binary-encounter-Bethe (BEB) theory on Hartree-Fock orbitals with an ωB97M-V threshold run on gaseous VCl3(NMe2), name: trichloro(dimethylamido)vanadium (remark: not checked against measurements; its ionization threshold is unsure; Hartree-Fock's electronic state may differ from DFT's) finished: electron-impact ionization rate coefficient (Maxwellian electrons, kT = 2 eV) = 4.4e-16 m³/s, electron-impact ionization rate coefficient (Maxwellian electrons, kT = 3 eV) = 3.6e-15 m³/s, electron-impact ionization rate coefficient (Maxwellian electrons, kT = 5 eV) = 2.4e-14 m³/s, electron-impact ionization rate coefficient (Maxwellian electrons, kT = 10 eV) = 1.3e-13 m³/s
DD-PBE0 on r2SCAN+rVV10 geometries run on orthorhombic perovskite NdLuO3 (remark: 4f levels left out) finished: theoretical band gap = 6.97 eV
r2SCAN+rVV10 on r2SCAN geometries run on barium interstitial in hydrogenated silicon nitride glass (SiN:H), 20 at.% hydrogen, charge q = 0, average of all cells (remark: not checked against measurements; the glass is a bond-switching model; a lower path may be missing; may be too low, as a lower state was found) finished: barrier to migrate 10 Å from its lowest site = 4.18 eV
r²SCAN run on amorphous indium gallium zinc oxide with an atomic ratio of In:Ga:Zn = 2:1:2, O atom (bonded to 3 In; 3.63 Å from the defect) at an O vacancy holding two H (charge 0; as two H on metals; the missing O was bonded to 1 In, 1 Ga and 2 Zn; nearest metals Zn at 2.0 Å, Zn at 2.0 Å, Ga at 2.5 Å, In at 2.8 Å and Zn at 3.1 Å) (remark: such values missed their lab check; a learned potential made the glass; includes a lasting rearrangement of the glass) finished: quadrupole coupling C_Q of ¹⁷O = 4.73 MHz, field-gradient asymmetry η = 0.72
PBEsol with a finer k-mesh on r2SCAN+rVV10 geometries run on (0001)-oriented wurtzite AlN between shorted (111)-oriented iridium electrodes, 8 cation layers, fcc iridium pseudomorphic to the film, single ferroelectric domain, abrupt junctions (remark: the same calculation in HSE06 missed its lab check) finished: electron barrier (interface that the polarization points away from) = 2.68 eV, electron barrier (interface that the polarization points toward) = 2.89 eV, hole barrier (interface that the polarization points away from) = 1.55 eV, hole barrier (interface that the polarization points toward) = 1.33 eV
RPBE-D3//r2SCAN+rVV10 run on AlMe2Cl adsorbed on bare InP(110), coverage 0.68 per nm², intact (remark: the same calculation in r2SCAN+rVV10 missed its lab check) finished: adsorption energy (against half a free [AlMe2Cl]2 molecule) = -0.94 eV
transition-state theory on optB88-vdW//r2SCAN+rVV10 run on clean Cu(111), reaction [C5H7O2]* + Hf(OiPr)4 → OiPr* + [C5H7O2]Hf(OiPr)3* (Hf(OiPr)4 = tetraisopropoxohafnium) at a full inhibitor layer of acetylacetone (enol) (bound by Hacac → C5H7O2* + ½ H2; 2.7 per nm²), supercell area 1.48 nm², p_gas = 10 Pa (remark: not checked against measurements; a product has no bond to the surface, and might desorb; an unconfirmed saddle; the product can fall back, so it assumes a further step that takes 1 s; with estimated vibrations) finished: log10 of the net rate per site in s⁻¹, ignoring competing reactions (150 °C) = 0.9, log10 of the net rate per site in s⁻¹, ignoring competing reactions (250 °C) = -2.2, log10 of the net rate per site in s⁻¹, ignoring competing reactions (350 °C) = -4.3
PBE0-D3(BJ)//ωB97X-D3(BJ) run on the gas-phase dissociative electron attachment e⁻ + RhOF → RhF + O⁻ (remark: not checked against measurements) finished: thermochemical threshold energy at 0 K = 2.75 eV
PBEsol on HSE06 geometries run on α-quartz SiO2 in P3_221, substitutional copper impurity at the silicon site, charge -1, spin 1, about C2 symmetry, nucleus: Cu with 4 O at 1.81 to 1.82 Å, part of the defect and with the most spin (remark: not checked against measurements) finished: quadrupole coupling eQVzz/h of ⁶³Cu = -60.1 MHz
r2SCAN+rVV10 run on clean W(110), full inhibitor layer of ethanol (bound by EtOH → C2H5O* + ½ H2), in-plane cell area 1.48 nm², areal density of 6.7 molecules/nm² finished: work function = 2.80 eV
r2SCAN-D4//ωB97X-D3(BJ) run on gas-phase dissociative electron attachment e⁻ + MoCl4(OMe) → MoCl3(OMe)⁻ + Cl (remark: not checked against measurements) finished: thermochemical threshold energy at 0 K = 0.45 eV
DD-RSH-CAM run on greenockite (CdS), copper in an interstitial position (remark: a lower state may be missing; this method missed its lab check) finished: highest stable charge = 2 e, lowest stable charge = 0.00 e
transition-state theory on HSE06-D3(BJ)//r2SCAN+rVV10 run on clean silicon (001) 2×1 surface under an equibiaxial in-plane strain of +1.5%, reaction AsH3(g) → AsH2* + H* (dissociative adsorption) at the two atoms of one dimer (bare Si and bare Si), 2.44 nm² surface cell (remark: r2SCAN+rVV10 missed its lab check on barriers) finished: log10 of the rate constant of crossing the barrier in s⁻¹ (from the adsorbed state, 400 °C) = 8.6, log10 of the rate constant of crossing the barrier in s⁻¹ (from the adsorbed state, 600 °C) = 9.5, log10 of the rate constant of crossing the barrier in s⁻¹ (from the adsorbed state, 800 °C) = 10.1, log10 of the rate constant of crossing the barrier in s⁻¹ (from the adsorbed state, 1000 °C) = 10.5
PBE0-D3(BJ)//ωB97X-D3(BJ) run on O⁻ formation from gaseous TaO(OH)3 by electron-induced ion-pair dissociation, leaving Ta(OH)3⁺ (remark: not checked against measurements) finished: thermochemical threshold energy at 0 K = 12.82 eV
RPBE ΔSCF on r2SCAN+rVV10 geometries run on clean Ru(0001), N atom (bonded to 2 C, and to Ru of the surface) of intact adsorbed imidazole, surface coverage 0.99 nm⁻² (remark: its lab check passed, but had no case like this) finished: core-level N 1s binding energy (from the Fermi level, calibrated to one measured line) = 398.12 eV
RPBE//rev-vdW-DF2 run on the reaction CpH* → (Cp)* + H* on N-terminated ε-TaN(10-11) finished: activation barrier from the adsorbed reactant = 1.35 eV, energy of the transition state relative to the gas-phase reactant = 0.14 eV